First-principles data

[r²SCAN] diffusive transport of chlorine along the Σ5[001](210) symmetric tilt GB in molybdenum (bcc) (remark: this method missed its lab check; may depend on the cell's width): segregation energy relative to the most stable site in bulk Mo (negative = favourable) = -2.73 eV